Simulation summary

Q: What does MACE-MPA-0 (machine-learned potential) give for CaAg$_{2}$GaGe (space group I4mm) (remark: without LO-TO splitting)?
A: The highest Γ-point phonon frequency is 196 cm^-1.

Task: estimate the PBEsol result for CsLiH4N2 (space group Pm).
Answer: heat of formation -0.41 eV/atom

Q: What does HSE06 give for NaMgBN$_{2}$ (space group I-4m2)?
A: The theoretical direct band gap is 4.111 eV.

Task: estimate the r2SCAN result for Mg3CdIn2Bi2 (space group Fmmm).
Answer: atomic volume 25.2 Å³ per atom